compound	system	method	remark	log10 of the equilibrium fractional coverage by the intact molecule, ignoring reactions (250 °C)
non-crystalline HfO₂ with 6.7 surface OH groups per square nanometer	benzoic acid adsorbed, 1.19 nm² cell, gas at 10 Pa	transition-state theory on HSE06-D3(BJ)//r2SCAN+rVV10	not checked against measurements; one patch of a glass that a learned potential made	0.0
non-crystalline SiO₂ with 4.1 surface OH groups per square nanometer	HfI4 adsorbed on a full inhibitor layer of bis(dimethylamino)dimethylsilane (bound by SiMe2(NMe2)2 + H* → SiC4H12N* + C2H7N; 2.1 per nm²), 1.45 nm² cell, gas at 10 Pa	transition-state theory on ωB97M-V//r2SCAN+rVV10	not checked against measurements; one patch of a glass that a learned potential made; the slab has a lower form; with estimated vibrations	-3.5